{"compound": "HfPt8(301)", "space_group": "I4/mmm", "method": "the study of adsorption in BEEF-vdW (on RPBE's structures)", "spread of the adsorption energy of H over BEEF-vdW's ensemble [eV]": 0.07, "spread of the adsorption energy of S over BEEF-vdW's ensemble [eV]": 0.25, "spread of the adsorption energy of H less that of S over BEEF-vdW's ensemble [eV]": 0.24}
{"compound": "YAl2N3", "space_group": "Cmc21", "method": "an optimally tuned hybrid (PBE-based)", "tuned share of exact exchange at short range [%]": 25.1, "spread of the Wannier function that it's tuned on [Å²]": 1.71}